DFT results

Within hybrid DFT (HSE06), Ni10Sn3 in P63/m is found to have a density of states within about 0.4 eV of the Fermi energy of 0.625 states/eV per atom.
A neutral Mn-on-Co antisite (next to 3 Ga and 5 Mn) in Mn2Co3Ga in P-3m1 (36-atom cell) was studied in DFT (r2SCAN), where its density of states within about 0.4 eV of the Fermi energy equals 0.763 states/eV per atom, its spin polarisation in the vicinity of the Fermi level equals 24.09 %, its cell spin magnetic moment equals 54.19 Bohr magnetons and its largest local spin magnetic moment μ_spin equals 3.369 Bohr magnetons.
Within DFT (PBEsol), a neutral B interstitial in WB4 in P63/mmc (40-atom cell) is found to have a density of states within about 0.4 eV of the Fermi energy of 0.142 states/eV per atom.
Within WC, EuMgBi₂ in #69 is found to have a density of states within about 0.4 eV of the Fermi energy of 1.716 states/eV per atom, a spin polarisation in the vicinity of the Fermi level of 90.04 % and a largest local spin magnetic moment μ_spin of 6.736 Bohr magnetons.
Si at the Al position in Ti₂AlN in #194 (25% Si) was studied in DFT (PBEsol), where its density of states within about 0.4 eV of the Fermi energy equals 0.439 states/eV per atom.
Within DFT (PBEsol), a neutral O interstitial in AuHf in P4/nmm (32-atom cell) is found to have a density of states within about 0.4 eV of the Fermi energy of 0.468 states/eV per atom.
A neutral Ca vacancy (12-fold site) in Ca₃Pt₂Rh₂Ge₄ in #71 (33-atom cell) was studied in DFT (r2SCAN), where its density of states within about 0.4 eV of the Fermi energy equals 0.382 states/eV per atom.
Ta₃Nb₅ in #229 was studied in SOGGA, where its density of states within about 0.4 eV of the Fermi energy equals 1.366 states/eV per atom.
A neutral Au vacancy in Mg₂AuAg in #123 (32-atom cell) was studied in r2SCAN-L, where its density of states within about 0.4 eV of the Fermi energy equals 0.287 states/eV per atom.
IrPt₂CuAl₈ in #21 was studied in r2SCAN-L, where its density of states within about 0.4 eV of the Fermi energy equals 0.412 states/eV per atom.
Within r2SCAN-L, Pd at the Bi position in La₂BiO₂ in #139 (1 in 5) is found to have a density of states within about 0.4 eV of the Fermi energy of 0.196 states/eV per atom.
Within DFT (PBEsol), Ga substituting for Si in RuNi3Si8 in Fmmm (1 in 16) is found to have a density of states within about 0.4 eV of the Fermi energy of 0.263 states/eV per atom.
Hf₂Zr₂Se₄Te₃S in #8 was studied in r2SCAN+D3(BJ), where its density of states within about 0.4 eV of the Fermi energy equals 0.169 states/eV per atom.
Within rev-vdW-DF2, Si at the Ge position in YPdZnGe₂ in #119 (1 in 10) is found to have a density of states within about 0.4 eV of the Fermi energy of 0.226 states/eV per atom.
A neutral Rh vacancy in RhZnSb in #216 (24-atom cell) was studied in DFT (r2SCAN), where its density of states within about 0.4 eV of the Fermi energy equals 0.523 states/eV per atom.
Within DFT (r2SCAN), a neutral Ag-on-Ga antisite defect (next to 2 Ag and 10 Ga) in AgGa₇ in #225 (32-atom cell) (remark: doubtful) is found to have a density of states within about 0.4 eV of the Fermi energy of 0.337 states/eV per atom.
Within hybrid DFT (HSE06), Cr at the Ta position in alpha-Ta₂C (1 in 18) is found to have a density of states within about 0.4 eV of the Fermi energy of 0.253 states/eV per atom.
Within hybrid DFT (HSE06), Ti substituting for W (14-fold site) in W in Pm-3n (12.5% Ti) is found to have a density of states within about 0.4 eV of the Fermi energy of 0.541 states/eV per atom.
TiV₁₃Co₂ in #8 (far pair) was studied in DFT (PBEsol), where its density of states within about 0.4 eV of the Fermi energy equals 1.332 states/eV per atom.
Cd at the Mg position in half-Heusler MgNiSb (25% Cd) was studied in DFT-LDA, where its density of states within about 0.4 eV of the Fermi energy equals 0.466 states/eV per atom.
Within hybrid DFT (HSE06), P substituting for Bi in InBi in P4/nmm (1 in 16) is found to have a density of states within about 0.4 eV of the Fermi energy of 0.252 states/eV per atom.
Within BEEF-vdW, Ti6Al2PN in C2/m is found to have a density of states within about 0.4 eV of the Fermi energy of 0.721 states/eV per atom and an E_mix (ref. Ti₃AlN and Ti₃AlP, both Cmcm) of 17.29 meV/atom.
Within r2SCAN+SOC, CaMgYZn in #216 is found to have a density of states within about 0.4 eV of the Fermi energy of 0.660 states/eV per atom.
TaCrB₂ in #6 was studied in DFT (PBEsol), where its density of states within about 0.4 eV of the Fermi energy equals 0.542 states/eV per atom.